First-principles data

rock-salt PbTe in Fm-3m was studied in r²SCAN+rVV10 and r²SCAN, where its Fröhlich polaron constant α of conduction electrons equals 0.470, its conduction-band polaron binding energy equals 7.0 meV, its polaron-renormalized electron effective mass equals 0.16 m0, its valence-band Fröhlich constant equals 0.430, its polaron binding energy Ep (holes) equals 6.4 meV and its polaron mass for holes equals 0.12 m0.